Simulation summary

At the LAK on r²SCAN geometries level, an O atom (bonded to 2 In and 1 Zn; 3.93 Å from the defect) at an O vacancy holding one H (charge -1; as H on metal; the missing O was bonded to 2 In, 1 Ga and 1 Zn; nearest metals Ga at 1.7 Å, Zn at 2.6 Å, In at 2.6 Å, In at 3.0 Å and Zn at 3.4 Å) in InGaZnO₄ (amorphous, low density, 4.75 g/cm³) (remark: such values missed their lab check; a learned potential made the glass; it may ionize in a larger cell; metals trap two of the electrons, and in HSE06 such forms are almost never as stable as charge +1; includes a lasting rearrangement of the glass) shows a C_Q(¹⁷O) of 4.14 MHz.